DFT results

When a V_Ga^{0} center in GaAlBN3 (P21, #4) (relative to the pure elements, supercell of 36 atoms) is calculated with MS1 (remark: doubtful: it includes the strain energy of another functional's geometry), the ΔE_f is 5.25 eV.